the reaction Ru(tmm)(CO)3(g) + 11 O3(g) → Ru(s) + 4 CO2(g) + 3 CO(g) + 11 O2(g) + 3 H2O(g) (tmm: trimethylenemethane) was studied in optB88-vdW//rev-vdW-DF2 (remark: this method missed its lab check, putting depositions too far uphill), where its ZPE-uncorrected reaction energy (electronic energies only) equals -35.79 eV, its free energy change of the reaction at 200 °C, 1 bar of each gas equals -41.95 eV, its free energy change of the reaction at 300 °C, 1 bar of each gas equals -43.25 eV and its free energy change of the reaction at 400 °C, 1 bar of each gas equals -44.51 eV.
the net reaction Mo(CH2CHCHCH2)3(gas) + 12 HCOOH(gas) → Mo(solid) + 24 CO(gas) + 21 H2(gas) was studied in RPBE//rev-vdW-DF2 (remark: this method missed its lab check, putting depositions too far uphill), where its ZPE-uncorrected reaction energy (electronic energies only) equals 23.73 eV, its free energy change of the reaction at 200 °C, 1 bar of each gas equals -2.83 eV, its free energy change of the reaction at 300 °C, 1 bar of each gas equals -7.26 eV and its free energy change of the reaction at 400 °C, 1 bar of each gas equals -11.71 eV.